Simulation summary

TaAsBr, neutral As vacancy in a sheet, 36-atom cell, from the pure elements by PET-OMat-S (machine-learned potential) -> defect formation energy 1.47 eV